Relaxed structures from a DFT study of CH3CH(CH3)CH3 adsorbed on Al-terminated D023-ZrAl3(110)

They can include metastable forms and reference structures, such as a clean host or a free molecule. Learned potentials proposed many of the starting structures, and made any amorphous part.

A slab (Al66C4H10Zr18), relaxed in rev-vdW-DF2 with the first 48 atoms held:
98
Lattice="12.1265 0 0 -0.2084 12.1247 0 0 0 27.5" pbc="T T F"
Al 6.063 0 6
Al 0.993 1.01 6
Al 8.05 2.021 6
Al 2.979 3.031 6
Al 10.036 4.042 6
Al 4.966 5.052 6
Al -0.104 6.062 6
Al 6.952 7.073 6
Al 1.882 8.083 6
Al 8.938 9.094 6
Al 3.869 10.104 6
Al 10.925 11.114 6
Al 3.529 0.505 7.417
Zr 10.662 1.439 7.417
Zr 5.437 2.602 7.417
Al 0.444 3.537 7.417
Al 7.502 4.546 7.417
Zr 2.508 5.481 7.417
Zr 9.41 6.644 7.417
Al 4.416 7.579 7.417
Al 11.474 8.588 7.417
Zr 6.481 9.523 7.417
Zr 1.256 10.685 7.417
Al 8.389 11.62 7.417
Al 6.063 0 8.834
Al 0.993 1.01 8.834
Al 8.05 2.021 8.834
Al 2.979 3.031 8.834
Al 10.036 4.042 8.834
Al 4.966 5.052 8.834
Al -0.104 6.062 8.834
Al 6.952 7.073 8.834
Al 1.882 8.083 8.834
Al 8.938 9.094 8.834
Al 3.869 10.104 8.834
Al 10.925 11.114 8.834
Zr 3.451 0.581 10.25
Al 10.584 1.516 10.25
Al 5.515 2.525 10.25
Zr 0.522 3.46 10.25
Zr 7.423 4.623 10.25
Al 2.43 5.558 10.25
Al 9.488 6.567 10.25
Zr 4.495 7.502 10.25
Zr 11.396 8.665 10.25
Al 6.403 9.599 10.25
Al 1.334 10.608 10.25
Zr 8.467 11.543 10.25
Al 6.063 0 11.587
Al 8.05 2.021 11.587
Al 10.036 4.041 11.587
Al -0.104 6.062 11.585
Al 1.882 8.083 11.58
Al 3.869 10.104 11.588
Al 1.006 1.024 11.722
Al 2.967 3.018 11.722
Al 4.979 5.066 11.722
Al 6.939 7.06 11.722
Al 8.952 9.107 11.722
Al 10.912 11.102 11.719
Zr 5.445 2.595 13.05
Zr 2.5 5.489 13.049
Zr 9.418 6.636 13.049
Zr 1.265 10.678 13.047
Zr 10.654 1.447 13.051
Zr 6.474 9.53 13.051
Al 3.466 0.567 13.419
Al 0.508 3.474 13.42
Al 7.439 4.608 13.42
Al 4.482 7.515 13.422
Al 11.413 8.649 13.41
Al 8.452 11.558 13.421
Al 6.063 0 14.238
Al 8.05 2.021 14.238
Al 10.036 4.042 14.239
Al -0.104 6.062 14.233
Al 1.884 8.084 14.227
Al 3.868 10.105 14.238
Al 1.003 1.017 14.546
Al 2.971 3.022 14.545
Al 4.974 5.061 14.546
Al 6.946 7.063 14.547
Al 8.95 9.101 14.543
Al 10.918 11.105 14.539
H -0.128 8.591 16.467
H 1.547 7.037 17.504
H 2.122 8.724 17.547
H 11.16 6.538 17.613
C -0.057 8.526 17.573
H 9.993 7.871 17.76
H 0.438 10.646 17.753
C 1.349 8.035 17.926
H 10.82 10.296 17.859
C 11.003 7.538 18.047
C 11.821 9.927 18.133
H 1.473 7.966 19.02
H 11.026 7.436 19.145
H 11.887 9.924 19.233

A slab (Al66C4H10Zr18), relaxed in rev-vdW-DF2 with the first 48 atoms held:
98
Lattice="12.1265 0 0 -0.2084 12.1247 0 0 0 27.5" pbc="T T F"
Al 6.063 0 6
Al 0.993 1.01 6
Al 8.05 2.021 6
Al 2.979 3.031 6
Al 10.036 4.042 6
Al 4.966 5.052 6
Al -0.104 6.062 6
Al 6.952 7.073 6
Al 1.882 8.083 6
Al 8.938 9.094 6
Al 3.869 10.104 6
Al 10.925 11.114 6
Al 3.529 0.505 7.417
Zr 10.662 1.439 7.417
Zr 5.437 2.602 7.417
Al 0.444 3.537 7.417
Al 7.502 4.546 7.417
Zr 2.508 5.481 7.417
Zr 9.41 6.644 7.417
Al 4.416 7.579 7.417
Al 11.474 8.588 7.417
Zr 6.481 9.523 7.417
Zr 1.256 10.685 7.417
Al 8.389 11.62 7.417
Al 6.063 0 8.834
Al 0.993 1.01 8.834
Al 8.05 2.021 8.834
Al 2.979 3.031 8.834
Al 10.036 4.042 8.834
Al 4.966 5.052 8.834
Al -0.104 6.062 8.834
Al 6.952 7.073 8.834
Al 1.882 8.083 8.834
Al 8.938 9.094 8.834
Al 3.869 10.104 8.834
Al 10.925 11.114 8.834
Zr 3.451 0.581 10.25
Al 10.584 1.516 10.25
Al 5.515 2.525 10.25
Zr 0.522 3.46 10.25
Zr 7.423 4.623 10.25
Al 2.43 5.558 10.25
Al 9.488 6.567 10.25
Zr 4.495 7.502 10.25
Zr 11.396 8.665 10.25
Al 6.403 9.599 10.25
Al 1.334 10.608 10.25
Zr 8.467 11.543 10.25
Al 6.063 0 11.587
Al 8.05 2.021 11.582
Al 10.036 4.041 11.58
Al -0.104 6.063 11.587
Al 1.882 8.083 11.587
Al 3.868 10.104 11.587
Al 1.006 1.024 11.722
Al 2.966 3.018 11.722
Al 4.978 5.065 11.72
Al 6.94 7.061 11.719
Al 8.952 9.107 11.722
Al 10.912 11.101 11.722
Zr 10.654 1.447 13.05
Zr 5.446 2.594 13.048
Zr 9.418 6.636 13.047
Zr 1.264 10.678 13.05
Zr 2.501 5.489 13.05
Zr 6.473 9.53 13.05
Al 3.466 0.567 13.419
Al 0.509 3.474 13.423
Al 7.439 4.608 13.411
Al 4.48 7.516 13.422
Al 11.411 8.65 13.419
Al 8.453 11.556 13.422
Al 6.063 0.001 14.238
Al 8.049 2.02 14.229
Al 10.037 4.042 14.226
Al -0.105 6.063 14.237
Al 1.882 8.083 14.238
Al 3.868 10.104 14.238
Al 1.002 1.019 14.546
Al 2.973 3.022 14.547
Al 4.976 5.058 14.541
Al 6.946 7.063 14.539
Al 8.948 9.1 14.547
Al 10.916 11.105 14.546
H 7.849 4.398 16.461
H 8.103 2.095 17.419
H 10.075 3.704 17.386
H 6.444 2.708 17.63
C 7.969 4.273 17.557
H 9.808 5.456 17.584
C 7.494 2.866 17.921
C 9.45 4.461 17.89
H 7.428 6.355 17.945
H 6.048 5.229 17.976
C 7.112 5.341 18.239
H 7.575 2.695 19.007
H 9.622 4.358 18.975
H 7.197 5.268 19.336

A slab (Al66C4H10Zr18), relaxed in rev-vdW-DF2 with the first 48 atoms held:
98
Lattice="12.1265 0 0 -0.2084 12.1247 0 0 0 27.5" pbc="T T F"
Al 6.063 0 6
Al 0.993 1.01 6
Al 8.05 2.021 6
Al 2.979 3.031 6
Al 10.036 4.042 6
Al 4.966 5.052 6
Al -0.104 6.062 6
Al 6.952 7.073 6
Al 1.882 8.083 6
Al 8.938 9.094 6
Al 3.869 10.104 6
Al 10.925 11.114 6
Al 3.529 0.505 7.417
Zr 10.662 1.439 7.417
Zr 5.437 2.602 7.417
Al 0.444 3.537 7.417
Al 7.502 4.546 7.417
Zr 2.508 5.481 7.417
Zr 9.41 6.644 7.417
Al 4.416 7.579 7.417
Al 11.474 8.588 7.417
Zr 6.481 9.523 7.417
Zr 1.256 10.685 7.417
Al 8.389 11.62 7.417
Al 6.063 0 8.834
Al 0.993 1.01 8.834
Al 8.05 2.021 8.834
Al 2.979 3.031 8.834
Al 10.036 4.042 8.834
Al 4.966 5.052 8.834
Al -0.104 6.062 8.834
Al 6.952 7.073 8.834
Al 1.882 8.083 8.834
Al 8.938 9.094 8.834
Al 3.869 10.104 8.834
Al 10.925 11.114 8.834
Zr 3.451 0.581 10.25
Al 10.584 1.516 10.25
Al 5.515 2.525 10.25
Zr 0.522 3.46 10.25
Zr 7.423 4.623 10.25
Al 2.43 5.558 10.25
Al 9.488 6.567 10.25
Zr 4.495 7.502 10.25
Zr 11.396 8.665 10.25
Al 6.403 9.599 10.25
Al 1.334 10.608 10.25
Zr 8.467 11.543 10.25
Al 6.063 0 11.581
Al 8.05 2.021 11.581
Al 10.037 4.042 11.587
Al -0.104 6.062 11.587
Al 1.882 8.083 11.587
Al 3.868 10.103 11.587
Al 1.007 1.024 11.723
Al 2.966 3.018 11.721
Al 4.979 5.066 11.721
Al 6.939 7.059 11.723
Al 8.952 9.106 11.722
Al 10.912 11.101 11.722
Zr 10.655 1.447 13.049
Zr 5.445 2.594 13.048
Zr 2.5 5.489 13.05
Zr 6.474 9.53 13.049
Zr 9.417 6.635 13.051
Zr 1.265 10.678 13.051
Al 3.466 0.568 13.426
Al 0.506 3.476 13.415
Al 7.437 4.608 13.426
Al 4.479 7.518 13.415
Al 11.412 8.649 13.419
Al 8.456 11.555 13.425
Al 8.054 2.019 14.227
Al 10.036 4.041 14.238
Al -0.104 6.062 14.238
Al 1.883 8.083 14.238
Al 3.87 10.103 14.238
Al 5.857 12.121 14.227
Al 1.001 1.021 14.548
Al 2.967 3.025 14.543
Al 4.972 5.065 14.543
Al 6.941 7.064 14.548
Al 8.947 9.1 14.546
Al 10.918 11.105 14.546
H 5.64 2.377 16.515
H 6.318 0.13 17.374
H 7.962 2.076 17.388
H 4.578 0.424 17.632
C 5.792 2.241 17.604
H 7.381 3.741 17.649
C 5.589 0.758 17.915
C 7.218 2.688 17.927
H 3.732 2.812 18.055
H 4.882 4.173 18.068
C 4.76 3.108 18.324
H 5.72 0.558 18.992
H 7.428 2.586 19.005
H 4.859 3.013 19.418

A slab (Al66C4H10Zr18), relaxed in rev-vdW-DF2 with the first 48 atoms held:
98
Lattice="12.1265 0 0 -0.2084 12.1247 0 0 0 27.5" pbc="T T F"
Al 6.063 0 6
Al 0.993 1.01 6
Al 8.05 2.021 6
Al 2.979 3.031 6
Al 10.036 4.042 6
Al 4.966 5.052 6
Al -0.104 6.062 6
Al 6.952 7.073 6
Al 1.882 8.083 6
Al 8.938 9.094 6
Al 3.869 10.104 6
Al 10.925 11.114 6
Al 3.529 0.505 7.417
Zr 10.662 1.439 7.417
Zr 5.437 2.602 7.417
Al 0.444 3.537 7.417
Al 7.502 4.546 7.417
Zr 2.508 5.481 7.417
Zr 9.41 6.644 7.417
Al 4.416 7.579 7.417
Al 11.474 8.588 7.417
Zr 6.481 9.523 7.417
Zr 1.256 10.685 7.417
Al 8.389 11.62 7.417
Al 6.063 0 8.834
Al 0.993 1.01 8.834
Al 8.05 2.021 8.834
Al 2.979 3.031 8.834
Al 10.036 4.042 8.834
Al 4.966 5.052 8.834
Al -0.104 6.062 8.834
Al 6.952 7.073 8.834
Al 1.882 8.083 8.834
Al 8.938 9.094 8.834
Al 3.869 10.104 8.834
Al 10.925 11.114 8.834
Zr 3.451 0.581 10.25
Al 10.584 1.516 10.25
Al 5.515 2.525 10.25
Zr 0.522 3.46 10.25
Zr 7.423 4.623 10.25
Al 2.43 5.558 10.25
Al 9.488 6.567 10.25
Zr 4.495 7.502 10.25
Zr 11.396 8.665 10.25
Al 6.403 9.599 10.25
Al 1.334 10.608 10.25
Zr 8.467 11.543 10.25
Al 6.063 0 11.587
Al 8.05 2.021 11.587
Al 10.036 4.041 11.587
Al -0.104 6.062 11.581
Al 1.882 8.083 11.581
Al 3.869 10.104 11.587
Al 1.006 1.024 11.722
Al 2.966 3.018 11.722
Al 4.979 5.065 11.722
Al 6.939 7.059 11.722
Al 8.951 9.107 11.72
Al 10.912 11.102 11.72
Zr 5.445 2.595 13.05
Zr 2.5 5.489 13.05
Zr 9.418 6.635 13.048
Zr 1.264 10.677 13.048
Zr 10.654 1.447 13.05
Zr 6.473 9.531 13.05
Al 3.466 0.567 13.42
Al 0.508 3.473 13.422
Al 7.439 4.608 13.419
Al 4.482 7.516 13.422
Al 11.412 8.649 13.412
Al 8.453 11.557 13.422
Al 6.063 0 14.238
Al 8.05 2.021 14.238
Al 10.036 4.042 14.238
Al -0.105 6.061 14.228
Al 1.884 8.084 14.228
Al 3.868 10.104 14.238
Al 1.003 1.017 14.547
Al 2.971 3.022 14.546
Al 4.975 5.061 14.546
Al 6.946 7.063 14.547
Al 8.948 9.1 14.54
Al 10.919 11.104 14.541
H 11.712 8.356 16.472
H 0.012 6.061 17.396
H 1.856 7.816 17.389
H 10.437 6.546 17.613
C 11.84 8.222 17.566
H 1.459 9.54 17.613
C 11.473 6.777 17.907
C 1.176 8.516 17.904
H 9.851 9.022 17.994
H 11.141 10.25 17.991
C 10.903 9.209 18.264
H 11.567 6.597 18.991
H 1.355 8.41 18.988
H 10.989 9.121 19.36

A slab (Al66C4H10Zr18), relaxed in rev-vdW-DF2 with the first 48 atoms held:
98
Lattice="12.1265 0 0 -0.2084 12.1247 0 0 0 27.5" pbc="T T F"
Al 6.063 0 6
Al 0.993 1.01 6
Al 8.05 2.021 6
Al 2.979 3.031 6
Al 10.036 4.042 6
Al 4.966 5.052 6
Al -0.104 6.062 6
Al 6.952 7.073 6
Al 1.882 8.083 6
Al 8.938 9.094 6
Al 3.869 10.104 6
Al 10.925 11.114 6
Al 3.529 0.505 7.417
Zr 10.662 1.439 7.417
Zr 5.437 2.602 7.417
Al 0.444 3.537 7.417
Al 7.502 4.546 7.417
Zr 2.508 5.481 7.417
Zr 9.41 6.644 7.417
Al 4.416 7.579 7.417
Al 11.474 8.588 7.417
Zr 6.481 9.523 7.417
Zr 1.256 10.685 7.417
Al 8.389 11.62 7.417
Al 6.063 0 8.834
Al 0.993 1.01 8.834
Al 8.05 2.021 8.834
Al 2.979 3.031 8.834
Al 10.036 4.042 8.834
Al 4.966 5.052 8.834
Al -0.104 6.062 8.834
Al 6.952 7.073 8.834
Al 1.882 8.083 8.834
Al 8.938 9.094 8.834
Al 3.869 10.104 8.834
Al 10.925 11.114 8.834
Zr 3.451 0.581 10.25
Al 10.584 1.516 10.25
Al 5.515 2.525 10.25
Zr 0.522 3.46 10.25
Zr 7.423 4.623 10.25
Al 2.43 5.558 10.25
Al 9.488 6.567 10.25
Zr 4.495 7.502 10.25
Zr 11.396 8.665 10.25
Al 6.403 9.599 10.25
Al 1.334 10.608 10.25
Zr 8.467 11.543 10.25
Al 6.063 -0.001 11.587
Al 8.05 2.021 11.58
Al 10.036 4.041 11.582
Al -0.104 6.063 11.587
Al 1.882 8.083 11.587
Al 3.868 10.104 11.587
Al 1.006 1.024 11.722
Al 2.966 3.018 11.722
Al 4.978 5.065 11.72
Al 6.939 7.06 11.72
Al 8.952 9.107 11.722
Al 10.912 11.101 11.722
Zr 10.654 1.447 13.05
Zr 5.446 2.593 13.048
Zr 9.418 6.635 13.048
Zr 1.264 10.677 13.05
Zr 2.501 5.489 13.05
Zr 6.473 9.53 13.05
Al 3.466 0.566 13.419
Al 0.509 3.474 13.422
Al 7.439 4.607 13.411
Al 4.481 7.515 13.422
Al 11.411 8.649 13.419
Al 8.453 11.555 13.423
Al 6.063 0 14.237
Al 8.049 2.018 14.226
Al 10.037 4.042 14.228
Al -0.104 6.062 14.238
Al 1.882 8.083 14.238
Al 3.868 10.104 14.238
Al 1.002 1.019 14.546
Al 2.974 3.021 14.547
Al 4.976 5.057 14.541
Al 6.947 7.062 14.542
Al 8.948 9.1 14.547
Al 10.917 11.105 14.546
H 7.728 4.176 16.47
H 8.306 1.92 17.403
H 10.019 3.804 17.422
H 6.571 2.281 17.606
C 7.851 4.054 17.566
H 9.494 5.495 17.63
C 7.586 2.587 17.908
C 9.283 4.455 17.924
H 5.802 4.709 17.959
H 7.001 6.026 17.976
C 6.833 4.971 18.246
H 7.683 2.416 18.993
H 9.452 4.368 19.01
H 6.906 4.889 19.344
